DFT results

Formula	Symmetry	System	Functional	a-axis lattice constant [angstrom]	c [angstrom]	avg. dopant–NN distance (14 neighbors) [angstrom]	Change in cell volume per atom [%]
Ru2PtCuAl2	P4/mmm	Pd-on-Pt substitution, sublattice concentration 1/4	r2SCAN	3.014	8.830	2.815	-0.025